Q: What does PET-OMat-S+D3(BJ) (machine-learned potential) give for orthorhombic CsRbSiBrI5 (Imm2)?
A: The V/N is 39 Å3/atom.

Q: What does GGA-PBE give for CsCl-type caesium bromide (Pm-3m)?
A: The V/N is 42 Å3/atom.

Q: What does DFT-LDA give for monoclinic Tl3NSe2S (Cm) (remark: doubtful: it relaxed to a cell whose proportions differ from the given one's by over 8%)?
A: The V/N is 23 Å3/atom.

Q: What does GGA-PBE give for CaMg2N2 (P-3m1)?
A: The V/N is 13 Å3/atom.

Task: estimate the MACE-MPA-0 (machine-learned potential) result for rhombohedral InGaCuO4 (indium gallium copper oxide) (R3m).
Answer: V/N 12 Å3/atom

Task: estimate the PET-MAD-S 1.6 (machine-learned potential) result for tetragonal ordered SrZr0.5Ti0.5O3 (I4/m).
Answer: V/N 13 Å3/atom

Task: estimate the GGA-PBEsol result for rhombohedral InBP2 (R3m).
Answer: V/N 18 Å3/atom

Q: What does GGA-PBE give for trigonal PtCuAl3 intermetallic (P3m1)?
A: The V/N is 16 Å3/atom.